First-principles data

Q: What does DFT-r2SCAN give for an As-for-Sb substitution (As_Sb) in Ag3SbSe3 in R-3, #148 (site fraction 1/4)?
A: The calculated widest gap in the density of states around E_F is 0.673 eV and the calculated occupied-unoccupied gap is 0.673 eV.

Q: What does HLE17 give for an As-for-Se substitution (As_Se) (site 3 of 3) in Ge2SSe3 in Cm, #8 (dopant: As, 16.7%)?
A: The total spin moment per cell is 0.997 μ_B and the largest atomic spin magnetic moment is 0.482 μ_B.